- triclinic C10H6Cl2N2S2 in P-1, pressure: 2 GPa: SCAN+rVV10 hole mass (harmonic mean over directions) 3.910 m_e
- SiO2 in Pnma: PBEsol (remark: doubtful) hole mass (harmonic mean over directions) 2.925 m_e
- trigonal ordered Ge0.2Sn0.8S1.4Se0.6 in P3m1: r2SCAN+rVV10 hole mass (harmonic mean over directions) 0.572 m_e
- monoclinic TiSi2O6 in C2, +1.2% [010] uniaxial strain: rSCAN hole mass (harmonic mean over directions) 2.816 m_e
- CsK2AsO4 in I-42m, +1% uniaxial strain along [110]: r2SCAN (remark: doubtful) hole mass (harmonic mean over directions) 3.546 m_e
- monoclinic Cd3Al2P4 (cadmium aluminum phosphide) in C2/c: AM05 hole mass (harmonic mean over directions) 0.249 m_e
- triclinic Cs2H2SSe in P-1: AM05 (remark: doubtful) hole mass (harmonic mean over directions) 1.136 m_e
- InNiGaF6 in P312: rMS-RPBEl hole mass (harmonic mean over directions) 1.588 m_e, largest spin moment on one atom 1.747 μB
- rhombohedral Hf3Se5Te in R3: r2SCAN+D3(BJ) hole mass (harmonic mean over directions) 0.258 m_e
- ZrS2 in P63mc, +1% biaxial strain in the (0001) plane, other dimensions held: r2SCAN+rVV10 hole mass (harmonic mean over directions) 0.869 m_e, energy relative to the unstrained cell 2.288 meV/atom, mean in-plane stress, positive in tension 1.637 GPa
- orthorhombic V2MoO8 (vanadium molybdenum oxide) in Cmm2, +1.5% [100] uniaxial strain: PBEsol hole mass (harmonic mean over directions) 1.928 m_e, energy relative to the unstrained cell 2.007 meV/atom, uniaxial stress, positive in tension 3.428 GPa
- Mg2Zn4Se5S in P1: vdW-DF hole mass (harmonic mean over directions) 0.370 m_e
- α-Zn3P2, pressure: 20 GPa: r2SCAN hole mass (harmonic mean over directions) 0.252 m_e
- triclinic As4SO7 in P-1, pressure: 1.5 GPa: SOGGA hole mass (harmonic mean over directions) 1.248 m_e
- orthorhombic ordered Cs0.25Rb0.25Li0.5Br in Imm2, +1.2% shear, axes [100] and [010]: vdW-DF-C09 (remark: doubtful) hole mass (harmonic mean over directions) 1.045 m_e
- orthorhombic ZnGaF5 (zinc gallium fluoride) in Immm, under uniaxial strain of +3% in the [100] direction, other dimensions fixed: r2SCAN hole mass (harmonic mean over directions) 1.803 m_e, uniaxial stress, positive in tension 6.386 GPa
- Ba2AgSbO6 in I4/m, -1.2% uniaxial strain along [001]: PBEsol (remark: doubtful: two programs disagree under PBEsol) hole mass (harmonic mean over directions) 2.248 m_e
- monoclinic Sn3SSe5 in Cm: r2SCAN+D3(BJ) hole mass (harmonic mean over directions) 0.441 m_e
- CH3Cl3Sn in Pnma: rVV10 (remark: doubtful) hole mass (harmonic mean over directions) 1.339 m_e
- K3NaAu2Sb2 in Pm: v2-sregTM hole mass (harmonic mean over directions) 0.956 m_e
- tetragonal B2Al3N4P in I-4m2: PBEsol (remark: doubtful) hole mass (harmonic mean over directions) 0.446 m_e
- orthorhombic FrKMnF5 (francium potassium manganese fluoride) in Pmmm, +5.4% shear, axes [001] and [100]: r2SCAN (remark: doubtful) hole mass (harmonic mean over directions) 2.645 m_e
- monoclinic Ba2Bi2O5 (barium bismuth oxide) in P2_1/c: PBEsol hole mass (harmonic mean over directions) 1.351 m_e
- monoclinic C7H5P in Pc, under uniaxial strain of +1% in the [010] direction, other dimensions fixed: r2SCAN+D3(BJ) (remark: doubtful) hole mass (harmonic mean over directions) 2.540 m_e
- triclinic La2AgAuO4 (lanthanum silver gold oxide) in P-1, -1% [010] uniaxial strain: HSE06 (remark: doubtful) hole mass (harmonic mean over directions) 0.866 m_e
- brownmillerite In2Sr2O5: PBEsol (remark: doubtful) hole mass (harmonic mean over directions) 0.748 m_e
- triclinic C3H6N8 in P-1, pressure: 1.5 GPa: r2SCAN (remark: doubtful) hole mass (harmonic mean over directions) 3.116 m_e
- 8H-SiC in P63mc, -0.8% biaxial strain in the (11-20) plane: PBEsol hole mass (harmonic mean over directions) 0.600 m_e, energy relative to the unstrained cell 2.663 meV/atom, mean in-plane stress, positive in tension -4.449 GPa [measured: unstrained SiC (4H, P63mc): hole mass = 1 m_e (300 K)]
- triclinic C16H10ZnN4O2 in P-1, pressure: 6 GPa: N12 hole mass (harmonic mean over directions) 1.706 m_e
- 4H-GeC, -3% [0001] uniaxial strain: LMBJ hole mass (harmonic mean over directions) 0.421 m_e
- monoclinic C2H4N2O2 in P2_1/c: rVV10 hole mass (harmonic mean over directions) 2.780 m_e
- triclinic Zr2HfS5Te in P1, -2% (001) biaxial strain: optPBE-vdW hole mass (harmonic mean over directions) 0.342 m_e